First-principles data

According to r²SCAN+SOC, sodium at the palladium position in CoPdO<sub>2</sub> delafossite (on 1 of 7 sublattice sites) has an energy of substitution of -0.56 eV.
At the PBEsol level, Ti substituting for Ta in Tl3TaS4 (I-43m) (1 in 4) shows an energy of substitution of 0.66 eV.
At the HSE06+D3(BJ) level, Al substituting for Ge (next to 1 Ge and 3 P) in Ge3AsP2 (C2/m) (1 in 18) (remark: doubtful: it includes the strain energy of another functional's geometry) shows an energy of substitution of -0.40 eV.
According to MACE-MPA-0 (machine-learned potential), nitrogen at the oxygen position (4-fold site) in TiBaAs<sub>2</sub>O<sub>8</sub> (P-3) (on 1 of 24 sublattice sites) has an energy of substitution of 4.35 eV.
At the r2SCAN level, tin at the bismuth position (6-fold site) in pilsenite (Bi<sub>4</sub>Te<sub>3</sub>) (on 1 of 16 sublattice sites) shows an energy of substitution of -0.07 eV.
According to LDA, phosphorus at the oxygen position (site 1 of 2) in ramsdellite-type TiO<sub>2</sub> (on 1 of 16 sublattice sites) (remark: doubtful: it includes the strain energy of another functional's geometry) has an energy of substitution of 7.05 eV.
At the PBEsol+SOC level, gallium at the germanium position in PtSrBaGe (R3m) (on 1 of 7 sublattice sites) shows an energy of substitution of 0.29 eV.
According to HSE06, aluminum at the zinc position (next to 9 Ni and 3 Zn) in Zn<sub>4</sub>Ni<sub>3</sub> (P6<sub>3</sub>/m) (on 1 of 16 sublattice sites) has an energy of substitution of -1.06 eV.